{"formula": "Sr8Bi4H2O", "sg": "I4/mmm, No. 139", "xc": "r2SCAN+rVV10", "average Bader charge of Sr [e]": 1.39, "average Bader charge of Bi [e]": -2.00, "average Bader charge of O [e]": -1.55, "average Bader charge of H [e]": -0.79}
{"formula": "BaRhNbO6", "sg": "C2", "xc": "r2SCAN shifted to the HSE06 gap", "RI at 589 nm (39° from the c axis)": 2.05, "refractive index at 589 nm for light polarized at 14° to a": 2.31, "refractive index at 589 nm in a direction 11° from the b axis": 2.77}